a mean-field microkinetic model on rev-vdW-DF2 (worse than guessing on published processes) predicts that thermal TiSi2 ALD on Si-terminated C49-TiSi2(021) (a < c < b) using TiBr4/SiH3N(CH3)2 cycles (doses: 10 Pa for 2 s then 100 Pa for 10 s, with 5 s purges) (remark: this model missed its lab check; some by-products' volatility is assumed; no growth of TiSi2, with solid C favoured; that may be false, as this functional puts deposition too far uphill; not yet steady) has a net GPC (Si, 400 °C) of 0.20 atoms/nm² and a net GPC (Ti, 400 °C) of 0.10 atoms/nm².